YPd4Zn8 (space group C2/m), Al substituting for Zn (12-fold site), 1 in 16; r2SCAN; density of states within about 0.4 eV of the Fermi level: 0.407 states/eV per atom
Ir<sub>5</sub>Co (space group Pm); r2SCAN; density of states within about 0.4 eV of the Fermi level: 1.080 states/eV per atom; spin polarisation near the Fermi level: 1.60 %; largest spin moment on one atom: 2.030 μB
Pt<sub>3</sub>Al (space group Pm-3m), indium at the platinum position (InPt), 1 of 24 replaced; r2SCAN+SOC; density of states within about 0.4 eV of the Fermi level: 0.466 states/eV per atom
L12 TiPd<sub>3</sub> (space group Pm-3m), tungsten at the titanium position (WTi), 1 of 8 replaced; HSE06; density of states within about 0.4 eV of the Fermi level: 0.672 states/eV per atom
TiSn<sub>2</sub>TaS<sub>8</sub>, neutral sulfur monovacancy (VS) (next to 1 Sn and 2 Ta) in a sheet, 36-atom simulation cell; HISS+SOC; density of states within about 0.4 eV of the Fermi level: 0.124 states/eV per atom
ScZrTe (space group P4/nmm); r2SCAN+SOC; density of states within about 0.4 eV of the Fermi level: 0.646 states/eV per atom
L12 Ni<sub>3</sub>Fe, indium at the nickel position (InNi), doped with 8.33% indium; r2SCAN; density of states within about 0.4 eV of the Fermi level: 0.702 states/eV per atom; spin polarisation near the Fermi level: -56.66 %; net spin moment of the cell: 19.45 μB; largest spin moment on one atom: 3.141 μB
Sc<sub>2</sub>TeSe (space group P6<sub>3</sub>/mmc), chlorine at the tellurium position (ClTe), 1 of 8 replaced; r2SCAN+SOC; density of states within about 0.4 eV of the Fermi level: 0.506 states/eV per atom
TiMo2SiC4 (space group P3m1), neutral O interstitial, 32-atom cell; HSE06; density of states within about 0.4 eV of the Fermi level: 0.192 states/eV per atom
Pt8Sb (space group I4/mmm); optB88-vdW; density of states within about 0.4 eV of the Fermi level: 0.971 states/eV per atom
Nb<sub>4</sub>MoNi (space group P4/mmm); PBEsol; density of states within about 0.4 eV of the Fermi level: 0.994 states/eV per atom; shear modulus (Hill average): 54.48 GPa; Young's modulus (Hill average): 150.1 GPa; elastic constant C11: 293.9 GPa; elastic constant C12: 189.7 GPa; elastic constant C13: 151.2 GPa
Pd<sub>2</sub>AuAl (space group P4/mmm), cadmium at the palladium position (CdPd), 1 of 16 replaced; r2SCAN; density of states within about 0.4 eV of the Fermi level: 0.305 states/eV per atom
Zr<sub>2</sub>ZnPd<sub>8</sub>Ag (space group Cm), closely spaced dopants; HSE06; density of states within about 0.4 eV of the Fermi level: 0.188 states/eV per atom
Ta4NbW (space group P4/mmm); vdW-DF; density of states within about 0.4 eV of the Fermi level: 1.157 states/eV per atom
Sc<sub>6</sub>As<sub>2</sub>Te<sub>3</sub>Se (space group C2/m), neutral selenium antisite on the arsenic site (SeAs), 36-atom simulation cell; HSE06; density of states within about 0.4 eV of the Fermi level: 0.398 states/eV per atom
La<sub>2</sub>ZnO<sub>2</sub> (space group I4/mmm), neutral zinc monovacancy (VZn), 25-atom simulation cell; r2SCAN; density of states within about 0.4 eV of the Fermi level: 0.523 states/eV per atom